* Cd4SSeTe2 in Pm, P = 0.5 GPa: PBE distance from Cd to its farthest first-shell neighbor 2.853 Å, volumetric strain -1.180 %